{"compound": "Rb3GdBr2Cl4", "space_group": "C2", "system": "155Gd Mössbauer spectrum", "method": "r²SCAN+rVV10", "isomer shift against a source in SmPd3 (Gd) [mm/s]": 0.53, "quadrupole coupling (Gd) [mm/s]": -1.92, "field gradient Vzz (Gd) [×10²¹ V/m²]": -4.36, "field gradient's asymmetry (Gd)": 0.13}
{"compound": "rhombohedral ZnInP", "space_group": "R-3m, no. 166", "method": "r²SCAN", "electrons per atom (filled shells, Zn 3d)": 10, "band centre from the Fermi level (filled shells, Zn 3d) [eV]": -7.94, "electrons per atom (filled shells, In 5s)": 1.4, "band centre from the Fermi level (filled shells, In 5s) [eV]": -4.64, "electrons per atom (filled shells, In 5p)": 1.5, "electrons per atom (filled shells, P 3p)": 4.4}
{"compound": "CuAu2Te4", "space_group": "C2/m", "method": "r²SCAN", "electrons per atom (filled shells, Cu 3d)": 9.7, "band centre from the Fermi level (filled shells, Cu 3d) [eV]": -3.04, "electrons per atom (filled shells, Au 5d)": 9.6, "band centre from the Fermi level (filled shells, Au 5d) [eV]": -4.87, "electrons per atom (filled shells, Te 5s)": 1.9, "band centre from the Fermi level (filled shells, Te 5s) [eV]": -11.70}
{"compound": "monoclinic KBaGdMo3O12", "space_group": "C2, no. 5", "system": "155Gd Mössbauer spectrum", "method": "r²SCAN", "mean isomer shift against a source in SmPd3 [mm/s]": 0.59}
{"compound": "orthorhombic RbSc3F10", "space_group": "Pmma, no. 51", "method": "r²SCAN", "electron density of states mass [m_e]": 3.3, "effective density of conduction states at 300 K [per cm³]": 1.5e+20, "distance to the next conduction band [eV]": 0.03, "hole mass [m_e]": 5.1, "hole density of states mass [m_e]": 11, "effective density of valence states at 300 K [per cm³]": 9e+20}
{"compound": "monoclinic BaSc2F8", "space_group": "C2/m, no. 12", "method": "r²SCAN", "hole mass (along b) [m_e]": 12, "hole mass (at 11° from a) [m_e]": 17, "hole mass (at 11° from the normal to the ab plane) [m_e]": 28}
{"compound": "CuGaZrS3", "space_group": "Cmcm", "method": "r²SCAN", "field gradient Vzz (Cu) [×10²¹ V/m²]": 0.59, "field gradient's asymmetry (Cu)": 0.24, "quadrupole coupling size (Cu) [MHz]": 3.15, "highest NQR line (Cu) [MHz]": 1.59, "field gradient Vzz (Ga) [×10²¹ V/m²]": 1.93, "field gradient's asymmetry (Ga)": 0.29}
{"compound": "monoclinic MnSn2F11", "space_group": "C2, no. 5", "method": "r²SCAN+U", "nearest neighbours (Mn–F) [Å]": 1.82, "nearest neighbours (Sn–F) [Å]": 1.89}